Calculated properties

Within r2SCAN+rVV10//rev-vdW-DF2, HCOOH(ads) → HCOO(ads) + H(ads) on Ru(10-15) at a C2H5 precoverage of 5.9 nm⁻² (in-plane cell area 1.35 nm²) (remark: the same calculation in rev-vdW-DF2 missed its lab check on clean surfaces' barriers; the layer has a lower arrangement that the search missed; the layer rearranges into a higher form than its reference, and a lower one may exist; the search may have missed a lower arrangement of the layer; any barrier to entering the layer is left out) is found to have a transition-state energy relative to the gas-phase reactant of -0.44 eV.
Within RPBE//rev-vdW-DF2, the reaction Rh(acac)(cod)* → Rh(CH3C(O)CHC(CH2)O)(cod)* + H* on Rh(111) precovered with 7.6 O per nm² (1.57 nm² cell, acac: acetylacetonate, cod: 1,5-cyclooctadiene) (remark: the layer has a lower arrangement that the search missed; the layer rearranges into a higher form than its reference, and a lower one may exist; the search may have missed a lower arrangement of the layer; any barrier to entering the layer is left out) is found to have a transition-state energy relative to the gas-phase reactant of 2.89 eV.
Within rev-vdW-DF2, HCOOH* dissociation to CHOH* + O* on I/Mo(321) with 5.4 I atoms/nm² (in-plane cell area 1.11 nm²) (remark: this method missed its lab check on clean surfaces' barriers; the layer rearranges into a higher form than its reference, and a lower one may exist; any barrier to entering the layer is left out) is found to have a transition-state energy relative to the gas-phase reactant of -0.32 eV.